DFT results

When an F atom (bonded to C; one of 6 alike) of intact adsorbed hexafluoroacetylacetone (enol) on amorphous HfO2 with 6.7 F per nm² (coverage 0.84 per nm²) is calculated with r²SCAN+rVV10 (remark: one small patch, and a learned potential made the glass; the surface is metastable, as it has a lower form; a bond of the surface opens), the bond distance R(F–C) is 1.33 Å and the height above the topmost non-hydrogen atom of the adsorbate-free surface is 0.3 Å.

When Si(OH)F2-CH2SiH3 Si-C bond oxidation by peracetic acid (PAA) in water, cluster model of SiC or SiCO (3 further explicit waters, etchant at 1 mol/L, multistep oxidation) is calculated with LC-ωPBE-D3(BJ)/SMD//B3LYP-D4 (remark: this method missed its lab check), the ΔGRC relative to isolated reactants (T = 25 °C) is 20.7 kJ/mol, the ΔG for forming the first intermediate, an adduct, from the separate reactants at 25 °C is 55.9 kJ/mol, the Gibbs free energy of TS2 (Si–O bond formation with H transfer) relative to the separated reactants at 25 °C is 79.4 kJ/mol, the ΔG(separated reactants → adduct Int2) at 25 °C is 43.6 kJ/mol, the Gibbs energy of the third transition state relative to the separated reactants (C-O forms, Si-C breaks and O-O breaks, 25 °C) is 147.0 kJ/mol and the Gibbs energy ΔG of the post-reactive complex relative to the reactants at infinite separation (25 °C) is -294.3 kJ/mol.

We ran r²SCAN with half a core hole on an O atom (of a hydroxyl; neighbours In at 2.11 Å (which has 5 O), In at 2.28 Å (6 O); H at 0.994 Å; 0.99 Å from the defect) at interstitial H (charge +1; as a hydroxyl; nearest metals Zn at 2.5 Å, In at 2.6 Å, In at 2.6 Å, Zn at 2.7 Å and In at 2.8 Å) in amorphous oxide of In and Zn in the atomic ratio 2:1 (remark: such values missed their lab check; a learned potential made the glass) and found that its E_onset(with defect) − E_onset(without defect) for the same atom's O K-edge absorption is 2.07 eV and its O K-edge NEXAFS centroid shift referenced to the same atom without the defect is 1.51 eV.

When a 2-atom Mg cluster on β-Si3N4(10-10) with 4.5 NH2 and 4.5 NH per nm² (lowest form found, unreacted with the surface) is calculated with rev-vdW-DF2 (remark: the same calculation in r2SCAN+rVV10 missed its lab check), the energy per atom to break the cluster up completely into isolated adatoms on the surface is 0.09 eV, the energy cost of splitting off one atom as an isolated adatom is 0.18 eV, the energy per atom relative to the bulk metal is 1.02 eV and the per-atom atomization energy of the supported cluster, to free atoms and the bare surface is 0.35 eV.